DFT results

Formula; Space group; Theory; Remark; ΔH_mix relative to InAlN₂ (P3m1) and InGaN₂ (P3m1) [meV/atom]
In3Al2GaN6; P31m; PBEsol+D3(BJ); doubtful: it includes the strain energy of another functional's geometry; -2.157